DFT results

* V5Ge (Cmmm, orthorhombic): TPSS DOS within ~0.2 eV of E_F 0.922 states/eV per atom
* Ba2GaNbO6 (Fm-3m, cubic), under biaxial strain of -3% in the (111) plane: HSE06 theoretical smallest valence-to-conduction band gap at the same k-point 4.802 eV